A Te atom occupying a Se lattice site in a sheet of Ta2BSe2 (sublattice concentration 1/14) was studied in HSE06, where its N(E) within ~0.4 eV of EF equals 0.270 states/eV per atom.
Within rev-vdW-DF2, Pt4Se6TeS (Cm) is found to have a cell volume per atom of 21 Å³ per atom.
Within r2SCAN, a La atom occupying a Sr lattice site in Sr2TiRuO6 (Fm-3m) (sublattice concentration 1/8) is found to have a N(E) within ~0.4 eV of EF of 0.191 states/eV per atom, a spin polarization around the Fermi energy of -93.96 %, a net μ_spin per cell of 7 μB and a maximum local spin moment of 1.108 μB.
A (11-20)-oriented surface of cadmium monosulfide (CdS) (R3m) (film 8.2 angstroms in thickness) was studied in r2SCAN+D3(BJ), where its specific surface energy equals 0.6 J/m2.
Within MS-B86bl, Ti2Ru6C (Fm-3m) is found to have a cell volume per atom of 13 Å³ per atom.
The (11-20) surface of CaZnGe (P63/mmc) (8.5 Å film) was studied in r2SCAN, where its nearest-neighbor distance averaged over all atoms equals 2.615 Å, its height difference between the highest and lowest nuclei in the film equals 6.570 Å and its minimum nearest-neighbour distance equals 2.360 Å.
A neutral C-site vacancy (site 3 of 6) in Hf3ZrC3N (Cm) (48-atom host supercell) was studied in r2SCAN, where its average outward breathing displacement of the defect's nearest neighbours equals 0.101 Å and its maximum host-atom displacement Δr_max equals 0.120 Å.
Within PBEsol, a (010)-oriented surface of scandium sesquitelluride (Sc2Te3) (Immm) (film 11.5 angstroms in thickness) is found to have a CBM depth below vacuum of 4.7 eV.
a (010)-oriented Mg2AgInS4 surface (Cm) (film 6.1 angstroms in thickness) was studied in r2SCAN, where its specific surface energy equals 0.6 J/m2.
Y2Sc5AlN8 (C2/m) was studied in revPBE0, where its theoretical largest gap near EF equals 1.903 eV and its theoretical energy of the lowest unoccupied state relative to the highest occupied state equals 1.903 eV.
Within rev-vdW-DF2, a neutral S-site vacancy (site 2 of 4) in a sheet of Sn2PtS4Se2 (vs. pure elements, 27 atoms/cell) (remark: doubtful: it includes the strain energy of another functional's geometry) is found to have a formation enthalpy of 2.1 eV.
Zn2CuAl2Te6 (P1) was studied in GAM (remark: doubtful: it includes the strain energy of another functional's geometry), where its formation energy per atom equals 0.0 eV/atom.
Within MS-PBEl, the (101) surface of Ca4InSb (P4/mmm) (4.3 Å film) is found to have an ionization potential of 2.4 eV.
Within HSE06, a (010)-oriented surface of vanadium(IV) oxide (VO2) (Cmcm) (film 10.4 angstroms in thickness) (remark: doubtful: it includes the strain energy of another functional's geometry) is found to have a specific surface energy of 2.5 J/m2.
a (10-10)-oriented MgAgCl3 surface (P-31m) (film 11.4 angstroms in thickness) was studied in HSE06, where its theoretical smallest valence-to-conduction band gap at the same k-point equals 4.511 eV.
Within PBEsol, a (311)-oriented Cu3Au-type MnPt3 surface (film 7.0 angstroms in thickness) is found to have a nearest-neighbor distance averaged over all atoms of 2.644 Å, a height difference between the highest and lowest nuclei in the film of 5.653 Å and a minimum nearest-neighbour distance of 2.608 Å.
Within r2SCAN, CsRu2AsP (Cmcm) is found to have a mean separation ⟨d⟩ between phosphorus and its 4 closest neighbors of 2.279 Å.
A (100) film of LuFe4Ge2 (about 10 Å thick) was studied in PBEsol, where its magnetic moment equals 0.6 Bohr magnetons per atom.
Within HSE03, CoCu5Sn6 (R-3) is found to have a N(E) within ~0.4 eV of EF of 0.355 states/eV per atom.
Within HSE06+D3(BJ), a neutral Te-on-In antisite defect in InBi2Te4 (R-3m) (28-atom host supercell) is found to have a N(E) within ~0.4 eV of EF of 0.280 states/eV per atom.
Within MS2, a neutral Sc-site vacancy (6-fold site) in Sc3Al3N2O6 (C2/m) (vs. pure elements, 28 atoms/cell) (remark: doubtful: it includes the strain energy of another functional's geometry) is found to have a formation enthalpy of 9.4 eV.
Within mBEEF, a (100)-oriented orthorhombic perovskite scandium orthoaluminate surface (film 5.2 angstroms in thickness) is found to have a theoretical band gap of 3.5 eV.
Within HISS, a Sn atom occupying an Al lattice site in antiperovskite Sm3AlC (sublattice concentration 1/8) is found to have a N(E) within ~0.4 eV of EF of 0.299 states/eV per atom, a spin polarization around the Fermi energy of 0.76 %, a net μ_spin per cell of 122 μB and a maximum local spin moment of 4.989 μB.
A Se atom occupying a N lattice site in NbCrN (P4/nmm) (sublattice concentration 1/8) was studied in r2SCAN, where its N(E) within ~0.4 eV of EF equals 0.413 states/eV per atom.